DFT results

| compound | theory | remark | result |
|---|---|---|---|
| Au(111) on a CaSnO3(001) substrate | r2SCAN+rVV10 | this method failed a lab check: a work of adhesion's change between two substrates | interfacial cleavage energy 1.06 J m-2; work of adhesion (capped at twice the metal surface energy) 1.06 J m-2; equilibrium contact angle 98 deg |
| LiTaO3(11-20) (R3c) covered by KLaTe2(10-11) (R-3m) | r2SCAN+rVV10 | - | work of separation (WoS) 0.96 J m-2; smallest cross-interface atomic separation 2.29 angstrom; interface dipole potential -0.11 eV |
| SrHfO3(010) (Pnma) covered by RuAl(100) (Pm-3m) | r2SCAN+rVV10 | this method failed a lab check: work of separation | work of separation (WoS) 2.97 J m-2 |
| Cmcm SnSe(010) on I4mm Pb2ZrTiO6(110) [perovskite (100)] | r2SCAN+rVV10 | - | work of separation (WoS) 0.92 J m-2; smallest cross-interface atomic separation 2.85 angstrom; interface dipole potential 0.34 eV |